The (010) face of magnesium mercury sulfide (MgHgS₂) (Pmc2₁, No. 26) (d_slab = 7.0 Å) was studied in HSEsol, where its theoretical bandgap equals 2.62 eV.
The (110) face of intermetallic VPt₃Zn₂ (P4/mmm, No. 123) (d_slab = 7.8 Å) was studied in HSE06, where its theoretical bandgap equals 0.00 eV.
The (10-10) surface of In2GaAs2Sb (P-3m1) (3.4 Å film) was studied in HSE06, where its theoretical bandgap equals 0.00 eV.
Within HSE06, the (112̄0) face of francium potassium hydride (FrK₂H₃) (P3̄m1, No. 164) (d_slab = 6.2 Å) is found to have a theoretical bandgap of 2.82 eV.
The (110) surface of ZrNbMn2 (Fm-3m) (8.7 Å film) was studied in HSE06, where its theoretical bandgap equals 0.00 eV.
Within HSE06@PBE, an atomically thin sheet of hafnium zirconium selenide (Hf₂ZrSe₆) (C2/m, No. 12) (layer number N = 1) is found to have a theoretical bandgap of 1.40 eV.
The (110) face of NaPoSe₂ (I4₁/amd, No. 141) (d_slab = 8.4 Å) was studied in AM05, where its theoretical bandgap equals 0.47 eV.
The (110) surface of Mo2RhNi (Pmmm) (11.0 Å film) was studied in vdW-DF-cx, where its theoretical bandgap equals 0.00 eV.